| Formula | Symmetry | System | measured | Functional | Remark | Result |
|---|---|---|---|---|---|---|
| Cr2AlC MAX phase | P63/mmc | - | density 5.23 g/cm³ (theoretical (full) density) | r2SCAN | - | crystallographic density D_x 5.27 g/cm^3; decomposition energy ΔE_d (compound minus competing phases) -14 meV/atom; crystal binding energy relative to isolated atoms 4.68 eV/atom; DOS at E_F 0.43 per eV per atom |
| CdI2-type silicon disulfide | No. 164 | temperature: 300, bands: hse06, carriers: holes, doping: 19 | - | strained cells' levels (r2SCAN, without spin-orbit coupling) | - | valence-band deformation potential 4.1 eV |
| Pd2Se3 | No. 60 | (211) surface | - | r2SCAN+rVV10 | perhaps lowered by a distortion | surface energy per unit area 0.74 J m-2 |
| L10 manganese aluminum | - | (110) surface | - | r2SCAN | - | vacuum work function 4.56 eV |
| Ba3Co2O9 | R-3c | - | - | r2SCAN | - | formation energy from the elements -1.80 eV/atom |
| ordered Sr0.25Ca0.75O | No. 12 | temperature: 300, mass of: Sr, mass: 54.9 | - | Boltzmann equation in the hybrid HSE06, with Sr's mass set to 54.9 | - | ⟨κ_l⟩ (300 K, BTE, HSE06, one element assigned a different mass) 9.80 W/mK; largest eigenvalue of the κ_l tensor at 300 K (Peierls–Boltzmann equation, HSE06, mass of one species rescaled) 11.13 W/mK; HSE06 Boltzmann-transport lattice thermal conductivity κ_l along the poorest-conducting direction at 300 K after mass substitution on one element 8.57 W/mK; κ_ph along the most conductive direction divided by κ_ph along the least conductive at 300 K (Peierls–Boltzmann equation, HSE06, one element's mass artificially changed) 1.30; average κ_L without isotope scattering at 300 K (HSE06 BTE, one element's mass modified) 9.91 W/mK; average phonon linewidth-to-frequency ratio at 300 K from the HSE06 Boltzmann transport equation with the mass of one element altered 2.10 % |
| SrGe4O9 | P321 | - | - | HSE06 | - | thermal-conductivity-weighted median phonon mean free path at 300 K from HSE06 BTE calculations 3.7 nm; τ_4ph⁻¹/τ_tot⁻¹ for heat-carrying phonons at T = 300 K (HSE06, Boltzmann equation) 10.4 % |
| Nb5Si3 (pentaniobium trisilicide) | No. 140 | - | Young's modulus 330 GPa | r2SCAN | - | G-modulus 135 GPa; Young's modulus of elasticity 332 GPa |
| LuMn2O5 | No. 55 | - | - | r2SCAN | - | G-modulus 94 GPa; Young's modulus of elasticity 241 GPa |
| SrGeTeO6 | No. 149 | (10-12) surface | - | PBEsol | may be polar | surface energy per unit area 0.99 J m-2 |
| Na3Ba2Cu2 | Cmmm | - | - | rev-vdW-DF2 | - | formation energy from the elements -0.05 eV/atom |
| VFeSi2 | No. 4 | - | - | r2SCAN | - | maximum on-site magnetic moment 1.88 μ_B; μ_0M 0.51 T; modulus of the electron spin polarization P(E_F) 9 %; magnetic energy difference ΔE = E_other − E_FM (lowest-energy other order) 15 meV per magnetic atom |
| SnSeS | No. 14 | - | - | Boltzmann equation in r2SCAN+rVV10 | - | ratio of coherence conductivity κ_c to total lattice thermal conductivity κ_L at 300 K (BTE with the r2SCAN functional) 4.96 %; ratio of κ_L in the most conductive direction to that in the least conductive at 300 K (Boltzmann transport, r²SCAN) 2.31; lattice contribution to the thermal conductivity along the least conducting axis at 300 K, calculated by solving the BTE with the r²SCAN functional 0.78 W/mK; average relative linewidth ⟨Γ/ω⟩ at 300 K from the r2SCAN phonon Boltzmann equation 1.79 %; mean phonon thermal conductivity κ_ph at 300 K calculated using r2SCAN with van der Waals corrections 1.24 W/mK |
| ZnIn2TeSe3 | No. 10 | - | - | r2SCAN+rVV10 | - | B_0 34 GPa |
| Be2PbGeAs4 | I-4 | - | - | phonons at Γ and the response to a field (r2SCAN) | - | low-frequency dielectric constant used as input to AMSET 16.6; effective polar phonon energy 22 meV |
| Ba3CuZn3 | No. 44 | - | - | r2SCAN | - | crystallographic density D_x 5.00 g/cm^3; decomposition energy ΔE_d (compound minus competing phases) 42 meV/atom; crystal binding energy relative to isolated atoms 2.19 eV/atom; DOS at E_F 0.74 per eV per atom |